When Ta substituting for Sc in ScIrGa2 in P21/m (1 in 8) is calculated with r2SCAN, the density of states within about 0.4 eV of the Fermi level is 0.508 states/eV per atom. We ran PBEsol on a neutral Cu vacancy (9-fold site) in AgCu2Al in P4mm (32-atom cell) and found that its density of states within about 0.4 eV of the Fermi level is 0.278 states/eV per atom. We ran r2SCAN on a neutral Rh vacancy in CdO6PtRh2 in Cmmm, #65 (30-atom supercell) and found that its density of states within about 0.4 eV of the Fermi level is 0.677 states/eV per atom. When Ba3AgSb2O9 in P-3m1 is calculated with PBEsol (remark: doubtful: a missing or small moment may come from starting with too little spin, or none), the density of states within about 0.4 eV of the Fermi level is 0.204 states/eV per atom. When Mg5Ag2Zn in Pbam is calculated with r2SCAN+D3(BJ)-ATM, the density of states within about 0.4 eV of the Fermi level is 0.279 states/eV per atom. When a W substitutional on Ti in MAX-phase GaNTi2 (sublattice concentration 1/16) is calculated with r2SCAN, the density of states within about 0.4 eV of the Fermi level is 0.416 states/eV per atom. When N4NbTi2Zr in P4mm, #99 is calculated with r2SCAN-L, the density of states within about 0.4 eV of the Fermi level is 0.448 states/eV per atom. When a Nb substitutional on Ti (next to 8 Ti, 2 W and 4 Zn) in Ti5WZn2 in I4/mmm, #139 (sublattice concentration 1/20) is calculated with HSE06, the density of states within about 0.4 eV of the Fermi level is 0.830 states/eV per atom. When a Si substitutional on Ga in GaGeInTe3 in P3m1, #156 (sublattice concentration 1/4) is calculated with r2SCAN (remark: doubtful), the density of states within about 0.4 eV of the Fermi level is 0.329 states/eV per atom. We ran LDA on a neutral N vacancy (site 3 of 5) in Al4AsGa2N5 in Cm, #8 (24-atom supercell) and found that its density of states within about 0.4 eV of the Fermi level is 0.129 states/eV per atom. When a neutral N vacancy in Zr4BN2 in P21/m (28-atom cell) is calculated with HSE06, the density of states within about 0.4 eV of the Fermi level is 0.333 states/eV per atom. We ran SG4 on Ti2VMo5N4 in Pmm2 and found that its density of states within about 0.4 eV of the Fermi level is 0.565 states/eV per atom. We ran PBEsol on a P substitutional on S (site 2 of 2) in C3NS4Y8 in R-3m, #166 (sublattice concentration 1/8) and found that its density of states within about 0.4 eV of the Fermi level is 0.114 states/eV per atom. When a neutral native Sb interstitial in Sb3Se2 in R-3m, #166 (35-atom supercell) is calculated with r2SCAN+D3(BJ)+SOC, the density of states within about 0.4 eV of the Fermi level is 0.348 states/eV per atom. We ran HSE06 on neutral antisite N on the C sublattice in C3NY8 in R-3m, #166 (24-atom supercell) and found that its density of states within about 0.4 eV of the Fermi level is 0.491 states/eV per atom. When Ag substituting for Zr in ZrTiSe4 in P2/m (1 in 4) is calculated with vdW-DF3-opt1, the density of states within about 0.4 eV of the Fermi level is 0.365 states/eV per atom.